ScTaCoRu (space group F-43m, No. 216) by r²SCAN => interband part of Im ε(ω) at a photon energy of 3 eV 22, interband part of Im ε(ω) at a photon energy of 5 eV 16
CoCr2Se4 (space group C2/m, No. 12) by HSE => theoretical min. direct gap 1.40 eV